formula  space group  case  functional  remark  result  expt.
I₆Na₂U  R-3, No. 148  -  r²SCAN+D3(BJ)  doubtful: the run may have ended in a false, metastable or unconverged electronic or spin state  volume 40.0 Å³/atom  -
CrN₅Nb₂Ta₂  I4mm, No. 107  -  HSE06 hybrid DFT  not the ground state  highest spin magnetic moment among all atomic sites 2.727 Bohr magnetons  -
MoN₃W₂  P-6m2, No. 187  neutral vacancy on the Mo sublattice, cell size N_atoms = 24  vdW-DF  -  density of states within about 0.4 eV of the Fermi energy 0.465 states/eV per atom  -
ordered Hf₀.₂Ti₀.₈N  I4/mmm, No. 139  -  r2SCAN meta-GGA  -  density of states within about 0.2 eV of the Fermi energy 0.411 states/eV per atom  -
Mn₂NbZr(110) surface  P4/mmm, No. 123  6.5-Å-thick slab  DFT-LDA  doubtful: it includes the strain energy of another functional's geometry  γ_surf 2.79 J/m2  -
AgAu₃Sn₃(0001) surface  R-3, No. 148  11.5-Å-thick slab  DFT-LDA  -  theoretical band gap Eg 0.00 eV  -
AlGe₃Rh₄Y₂  P-4m2, No. 115  -  DFT-LDA  -  formation enthalpy -0.94 eV/atom  -
YScO3  Pnma  Au substituting for Sc, 1 in 8  B3LYP  -  theoretical largest spacing between adjacent energy levels near the Fermi level 2.363 eV; theoretical highest occupied to lowest unoccupied eigenvalue gap 1.881 eV; total magnetization of the cell 2 Bohr magnetons; highest spin magnetic moment among all atomic sites 0.922 Bohr magnetons  YScO3 (phase not stated): band gap 5.8 eV (film, co-sputtered on Ge)